First-principles data

| crystal | system | method | remark | result |
|---|---|---|---|---|
| CHCHO* → C2H2* + O* on Ru(10-11) | - | harmonic transition-state theory on rev-vdW-DF2 | this method missed its lab check on barriers | log10 of the forward rate coefficient in s⁻¹ at 200 °C 7.9; log10 of the forward rate coefficient in s⁻¹ at 300 °C 8.8; log10 of the forward rate coefficient in s⁻¹ at 400 °C 9.4; 300 °C reverse rate constant per site at unit coverages, log10(k/s⁻¹) -1.0 |
| the reaction Ti(CH3)* + H* → Ti* + CH4* on Si-terminated C49-TiSi2(021) (axes a < c < b) | - | harmonic transition-state theory on optB88-vdW//rev-vdW-DF2 | the same calculation in rev-vdW-DF2 missed its lab check on barriers; the saddle is only one stage's, and another may be higher; DFT didn't follow the whole path | log10(k_f/s⁻¹) at 200 °C, per site at unit coverages 4.4; log10(k_f/s⁻¹) at 300 °C, per site at unit coverages 6.1; log10(k_f/s⁻¹) at 400 °C, per site at unit coverages 7.3; 300 °C reverse rate constant per site at unit coverages, log10(k/s⁻¹) 5.5 |
| reaction TiCpCl3* + SiCl3* → TiCpCl2* + SiCl4* on Si-terminated TiSi(210) (axes b < c < a) | - | harmonic transition-state theory on RPBE//rev-vdW-DF2 | - | log10(k_f/s⁻¹) at 200 °C, per site at unit coverages 1.3; log10(k_f/s⁻¹) at 300 °C, per site at unit coverages 3.3; log10(k_f/s⁻¹) at 400 °C, per site at unit coverages 4.6; 300 °C reverse rate constant per site at unit coverages, log10(k/s⁻¹) 9.2 |
| MoOI2* dissociation to MoOI* + I* on O/Mo(110) with 10.7 O atoms/nm² | A = 1.12 nm² | harmonic transition-state theory on optB88-vdW//rev-vdW-DF2 | the same calculation in rev-vdW-DF2 missed its lab check on clean surfaces' barriers; the layer rearranges into a higher form than its reference, and a lower one may exist; an adsorbed state may be short-lived; the layer has a lower arrangement that the search missed; the barrier may be too high, as the path starts above the reactants' lowest state; no saddle, and the path may rise further | log10 of the forward rate coefficient in s⁻¹ at 200 °C -8.0; log10 of the forward rate coefficient in s⁻¹ at 300 °C -4.5; log10 of the forward rate coefficient in s⁻¹ at 400 °C -2.0 |
| elementary step *AlH3(N(CH3)3) → *AlH3 + *N(CH3)3 on the Al termination of RuAl(100) | - | harmonic transition-state theory on r2SCAN+rVV10//rev-vdW-DF2 | the same calculation in rev-vdW-DF2 missed its lab check on barriers | log10 of the forward rate coefficient in s⁻¹ at 200 °C 5.4; log10 of the forward rate coefficient in s⁻¹ at 300 °C 6.9; log10 of the forward rate coefficient in s⁻¹ at 400 °C 7.9; 300 °C reverse rate constant per site at unit coverages, log10(k/s⁻¹) 7.7; log10 γ at 300 °C, γ = reaction probability per gas-surface collision 0.0 |
| Al(C2H5)3(ads) → Al(C2H5)2(ads) + C2H5(ads) on θ-CuAl2(001) (Al termination, acetylacetonate precoverage 1.1 nm⁻²) | 1.83 nm² cell, acac: acetylacetonate | harmonic transition-state theory on rev-vdW-DF2 | this method missed its lab check on clean surfaces' barriers; the surface itself rearranges; it may split as it lands; may be too fast, as any rise to the separated fragments isn't counted | log10 of the forward rate coefficient in s⁻¹ at 200 °C 9.9; log10 of the forward rate coefficient in s⁻¹ at 300 °C 10.5; log10 of the forward rate coefficient in s⁻¹ at 400 °C 10.9 |
| decomposition of surface-bound Ta(CH2)(CH3) to surface-bound Ta(CH3) and CH2 on silicon-terminated TaSi2(10-12) | - | harmonic transition-state theory on optB88-vdW//rev-vdW-DF2 | the same calculation in rev-vdW-DF2 missed its lab check on barriers | log10 of the forward rate coefficient in s⁻¹ at 200 °C 2.9; log10 of the forward rate coefficient in s⁻¹ at 300 °C 4.6; log10 of the forward rate coefficient in s⁻¹ at 400 °C 5.8 |
| splitting of chemisorbed TaBr2 into adsorbed TaBr and a bromine adatom on Al-terminated Al3Ta(110) | - | harmonic transition-state theory on rev-vdW-DF2 | this method missed its lab check on barriers | log10 of the forward rate coefficient in s⁻¹ at 200 °C 5.2; log10 of the forward rate coefficient in s⁻¹ at 300 °C 6.4; log10 of the forward rate coefficient in s⁻¹ at 400 °C 7.3; 300 °C reverse rate constant per site at unit coverages, log10(k/s⁻¹) 10.5 |
| δ-Ni2Si(100) (axes b < a < c), Ni-terminated: cyclo[C(CH2CH3)(SiCl)CHCHCHCH]* → cyclo[C(CH2CH3)(Si)CHCHCHCH]* + Cl* | - | harmonic transition-state theory on rev-vdW-DF2 | this method missed its lab check on barriers | log10 of the forward rate coefficient in s⁻¹ at 200 °C 8.8; log10 of the forward rate coefficient in s⁻¹ at 300 °C 9.6; log10 of the forward rate coefficient in s⁻¹ at 400 °C 10.0; 300 °C reverse rate constant per site at unit coverages, log10(k/s⁻¹) 5.0 |
| the reaction NH2* + NH* → NH3* + N* on Hf/N-terminated HfN(100) | - | harmonic transition-state theory on optB88-vdW//rev-vdW-DF2 | the same calculation in rev-vdW-DF2 missed its lab check on barriers; the program warned about an electronic state | log10(k_f/s⁻¹) at 200 °C, per site at unit coverages -2.3; log10(k_f/s⁻¹) at 300 °C, per site at unit coverages 0.6; log10(k_f/s⁻¹) at 400 °C, per site at unit coverages 2.6 |
| CH3C(N)NCH(CH)CH2* dissociation into CH3C(N)N* and CH2CHCH* on the Al/Co-terminated CoAl(110) surface | - | harmonic transition-state theory on optB88-vdW//rev-vdW-DF2 | the same calculation in rev-vdW-DF2 missed its lab check on barriers | log10 of the forward rate coefficient in s⁻¹ at 200 °C 7.6; log10 of the forward rate coefficient in s⁻¹ at 300 °C 8.6; log10 of the forward rate coefficient in s⁻¹ at 400 °C 9.3; 300 °C reverse rate constant per site at unit coverages, log10(k/s⁻¹) 3.7 |
| IrCl(CO)* decomposition to IrCl* + CO* on an Si-terminated IrSi(011) slab with axes labelled so that b < a < c | - | harmonic transition-state theory on r2SCAN+rVV10//rev-vdW-DF2 | the same calculation in rev-vdW-DF2 missed its lab check on barriers | log10 of the forward rate coefficient in s⁻¹ at 200 °C 0.8; log10 of the forward rate coefficient in s⁻¹ at 300 °C 2.9; log10 of the forward rate coefficient in s⁻¹ at 400 °C 4.3; 300 °C reverse rate constant per site at unit coverages, log10(k/s⁻¹) 9.2 |
| reaction Ni(Me-amd)* + O* → Ni(CH3NC(CH3)NCH2)* + OH* on Ni(111) | Me-amd: N,N'-dimethylacetamidinate | harmonic transition-state theory on RPBE//rev-vdW-DF2 | - | log10(k_f/s⁻¹) at 200 °C, per site at unit coverages -0.3; log10(k_f/s⁻¹) at 300 °C, per site at unit coverages 2.0; log10(k_f/s⁻¹) at 400 °C, per site at unit coverages 3.6; 300 °C reverse rate constant per site at unit coverages, log10(k/s⁻¹) 0.0 |
| the reaction BBB* → B2* + B* on Al/Rh-terminated RhAl(110) | - | harmonic transition-state theory on optB88-vdW//rev-vdW-DF2 | the same calculation in rev-vdW-DF2 missed its lab check on barriers; the barrier may be too low, as DFT didn't follow the whole path | log10 of the forward rate coefficient in s⁻¹ at 200 °C -0.3; log10 of the forward rate coefficient in s⁻¹ at 300 °C 2.0; log10 of the forward rate coefficient in s⁻¹ at 400 °C 3.6; 300 °C reverse rate constant per site at unit coverages, log10(k/s⁻¹) 6.7 |
| dissociation of adsorbed Ni(CH3C(O)CHC(CH2)O) into adsorbed Ni and adsorbed CH3C(O)CHC(CH2)O on Ni/Si-terminated NiSi(111) | - | harmonic transition-state theory on optB88-vdW//rev-vdW-DF2 | the same calculation in rev-vdW-DF2 missed its lab check on barriers | log10 of the forward rate coefficient in s⁻¹ at 200 °C 4.7; log10 of the forward rate coefficient in s⁻¹ at 300 °C 6.1; log10 of the forward rate coefficient in s⁻¹ at 400 °C 7.1; 300 °C reverse rate constant per site at unit coverages, log10(k/s⁻¹) 2.9 |
| CHCHCHCCH* → CHCCHCHC* + H* on Cu(111) | - | harmonic transition-state theory on r2SCAN+rVV10//rev-vdW-DF2 | the same calculation in rev-vdW-DF2 missed its lab check on barriers | log10 of the forward rate coefficient in s⁻¹ at 200 °C 2.8; log10 of the forward rate coefficient in s⁻¹ at 300 °C 4.6; log10 of the forward rate coefficient in s⁻¹ at 400 °C 5.8; 300 °C reverse rate constant per site at unit coverages, log10(k/s⁻¹) 7.5 |
| acac_ad + CH3OH_ad → Hacac_ad + CH3O_ad on the (111) surface of Rh | Hacac: acetylacetone (enol), acac: acetylacetonate | harmonic transition-state theory on r2SCAN+rVV10//rev-vdW-DF2 | the same calculation in rev-vdW-DF2 missed its lab check on barriers; a lower minimum lies just before the saddle; the slab's lower magnetic state isn't used | log10(k_f/s⁻¹) at 200 °C, per site at unit coverages 9.8; log10(k_f/s⁻¹) at 300 °C, per site at unit coverages 10.0; log10(k_f/s⁻¹) at 400 °C, per site at unit coverages 10.2 |
| NO* dissociation to N* and O* on the Ir(111) surface | - | harmonic transition-state theory on optB88-vdW//rev-vdW-DF2 | the same calculation in rev-vdW-DF2 missed its lab check on barriers | log10 of the forward rate coefficient in s⁻¹ at 200 °C 0.8; log10 of the forward rate coefficient in s⁻¹ at 300 °C 2.9; log10 of the forward rate coefficient in s⁻¹ at 400 °C 4.4; 300 °C reverse rate constant per site at unit coverages, log10(k/s⁻¹) -5.9 |
| the reaction Ti(NH2)Br* → Ti(NH)Br* + H* on N/Ti-terminated TiN(100) | - | harmonic transition-state theory on r2SCAN+rVV10//rev-vdW-DF2 | the same calculation in rev-vdW-DF2 missed its lab check on barriers; the barrier may be too low, as DFT didn't follow the whole path | log10 of the forward rate coefficient in s⁻¹ at 200 °C 5.2; log10 of the forward rate coefficient in s⁻¹ at 300 °C 6.6; log10 of the forward rate coefficient in s⁻¹ at 400 °C 7.5; 300 °C reverse rate constant per site at unit coverages, log10(k/s⁻¹) 9.5 |
| decomposition of surface-bound SiClN(CH3)2 to surface-bound N(CH3)2 and SiCl on silicon-terminated Mo3Si(110) | - | harmonic transition-state theory on rev-vdW-DF2 | this method missed its lab check on barriers | log10 of the forward rate coefficient in s⁻¹ at 200 °C 5.7; log10 of the forward rate coefficient in s⁻¹ at 300 °C 7.0; log10 of the forward rate coefficient in s⁻¹ at 400 °C 7.9; 300 °C reverse rate constant per site at unit coverages, log10(k/s⁻¹) 9.1 |
| CH3CHCH2(ad) → CH3CHCH(ad) + H(ad) on β-Mo2N(001) (Mo/N-terminated) | - | harmonic transition-state theory on r2SCAN+rVV10//rev-vdW-DF2 | the same calculation in rev-vdW-DF2 missed its lab check on barriers | log10 of the forward rate coefficient in s⁻¹ at 200 °C 8.5; log10 of the forward rate coefficient in s⁻¹ at 300 °C 9.3; log10 of the forward rate coefficient in s⁻¹ at 400 °C 9.9; 300 °C reverse rate constant per site at unit coverages, log10(k/s⁻¹) 7.1; log10 γ at 300 °C, γ = reaction probability per gas-surface collision 0.0 |
| the reaction AlBr* → Al* + Br* on Al-terminated Al3Ti(110) | - | harmonic transition-state theory on RPBE//rev-vdW-DF2 | - | log10 of the forward rate coefficient in s⁻¹ at 200 °C 5.5; log10 of the forward rate coefficient in s⁻¹ at 300 °C 6.7; log10 of the forward rate coefficient in s⁻¹ at 400 °C 7.6; 300 °C reverse rate constant per site at unit coverages, log10(k/s⁻¹) 9.0; log10 γ at 300 °C, γ = reaction probability per gas-surface collision 0.0 |
| the reaction SiI* → I* + Si* on Si-terminated CoSi2(111) | - | harmonic transition-state theory on RPBE//rev-vdW-DF2 | - | log10 of the forward rate coefficient in s⁻¹ at 200 °C 5.3; log10 of the forward rate coefficient in s⁻¹ at 300 °C 6.7; log10 of the forward rate coefficient in s⁻¹ at 400 °C 7.6; 300 °C reverse rate constant per site at unit coverages, log10(k/s⁻¹) 7.2 |
| TaF2* dissociation to TaF* + F* over ε-TaN(10-11) with N termination | - | harmonic transition-state theory on optB88-vdW//rev-vdW-DF2 | the same calculation in rev-vdW-DF2 missed its lab check on barriers | log10 of the forward rate coefficient in s⁻¹ at 200 °C 6.3; log10 of the forward rate coefficient in s⁻¹ at 300 °C 7.5; log10 of the forward rate coefficient in s⁻¹ at 400 °C 8.4; 300 °C reverse rate constant per site at unit coverages, log10(k/s⁻¹) 5.4 |
| C6* (chain) → CCCCC* + C* on Si-terminated NbSi2(10-12) | chain-C6: a chain of bare carbon atoms | harmonic transition-state theory on RPBE//rev-vdW-DF2 | the surface itself rearranges | log10 of the forward rate coefficient in s⁻¹ at 200 °C -6.6; log10 of the forward rate coefficient in s⁻¹ at 300 °C -3.0; log10 of the forward rate coefficient in s⁻¹ at 400 °C -0.5; 300 °C reverse rate constant per site at unit coverages, log10(k/s⁻¹) 2.1 |
| Ni(PF3)3* dissociation into Ni(PF3)2* and PF3* on the Al/Ni-terminated NiAl(110) surface | - | harmonic transition-state theory on RPBE//rev-vdW-DF2 | an earlier saddle may be higher | log10 of the forward rate coefficient in s⁻¹ at 200 °C 10.1; log10 of the forward rate coefficient in s⁻¹ at 300 °C 10.5; log10 of the forward rate coefficient in s⁻¹ at 400 °C 10.8; 300 °C reverse rate constant per site at unit coverages, log10(k/s⁻¹) 7.0 |
| splitting of chemisorbed SiH2I2 into adsorbed SiH2I and an iodine adatom on Si-terminated NiSi2(111) | - | harmonic transition-state theory on rev-vdW-DF2 | this method missed its lab check on barriers | log10 of the forward rate coefficient in s⁻¹ at 200 °C 10.3; log10 of the forward rate coefficient in s⁻¹ at 300 °C 10.7; log10 of the forward rate coefficient in s⁻¹ at 400 °C 10.9; 300 °C reverse rate constant per site at unit coverages, log10(k/s⁻¹) 1.1; log10 γ at 300 °C, γ = reaction probability per gas-surface collision -1.8 |
| the reaction AlH3(N(CH3)3)* → AlH2(N(CH3)3)* + H* on Al/Ir-terminated IrAl(110) | - | harmonic transition-state theory on RPBE//rev-vdW-DF2 | it probably has a faster way to split | log10 of the forward rate coefficient in s⁻¹ at 200 °C 12.0; log10 of the forward rate coefficient in s⁻¹ at 300 °C 12.2; log10 of the forward rate coefficient in s⁻¹ at 400 °C 12.3; log10 γ at 300 °C, γ = reaction probability per gas-surface collision 0.0 |
| the reaction SiHCl* → SiCl* + H* on Si-terminated ZrSi2(021) (axes c < a < b) | - | harmonic transition-state theory on optB88-vdW//rev-vdW-DF2 | the same calculation in rev-vdW-DF2 missed its lab check on barriers; the barrier may be too low, as DFT didn't follow the whole path | log10 of the forward rate coefficient in s⁻¹ at 200 °C 10.7; log10 of the forward rate coefficient in s⁻¹ at 300 °C 11.1; log10 of the forward rate coefficient in s⁻¹ at 400 °C 11.3; 300 °C reverse rate constant per site at unit coverages, log10(k/s⁻¹) 6.4 |
| reaction ScCp2Cl* + H* → ScCp2* + HCl* on Al/Sc-terminated Al3Sc(111) | - | harmonic transition-state theory on RPBE//rev-vdW-DF2 | probably too high; no saddle, and the path may rise further | log10(k_f/s⁻¹) at 200 °C, per site at unit coverages -8.4; log10(k_f/s⁻¹) at 300 °C, per site at unit coverages -4.4; log10(k_f/s⁻¹) at 400 °C, per site at unit coverages -1.6; 300 °C reverse rate constant per site at unit coverages, log10(k/s⁻¹) 11.9 |
| surface reaction CH3NH* → CH3N* + H* on the Al-terminated γ-TiAl(110) surface | - | harmonic transition-state theory on rev-vdW-DF2 | this method missed its lab check on barriers | log10 of the forward rate coefficient in s⁻¹ at 200 °C 6.2; log10 of the forward rate coefficient in s⁻¹ at 300 °C 7.4; log10 of the forward rate coefficient in s⁻¹ at 400 °C 8.3; 300 °C reverse rate constant per site at unit coverages, log10(k/s⁻¹) 0.4 |
| the reaction Mo(N(CH3)2)4* → Mo(CH3NCH2)(N(CH3)2)3* + H* on Si-terminated tetragonal MoSi2(112) | - | harmonic transition-state theory on r2SCAN+rVV10//rev-vdW-DF2 | the same calculation in rev-vdW-DF2 missed its lab check on barriers | log10 of the forward rate coefficient in s⁻¹ at 200 °C 1.3; log10 of the forward rate coefficient in s⁻¹ at 300 °C 3.4; log10 of the forward rate coefficient in s⁻¹ at 400 °C 4.8; 300 °C reverse rate constant per site at unit coverages, log10(k/s⁻¹) -10.3; log10 γ at 300 °C, γ = reaction probability per gas-surface collision -0.6 |